Calculated properties

Calculations on NbMoS$_{4}$ [P$\bar{6}$m2] with r2SCAN+rVV10 yield a volume of 18.7 Å³ per atom.
With r2SCAN meta-GGA, we obtain for Th$_{6}$TcPb$_{2}$ [P$\bar{6}$2m] a permittivity at 633 nm (ε1) of -9.4 and a permittivity at 633 nm (ε2) of 22.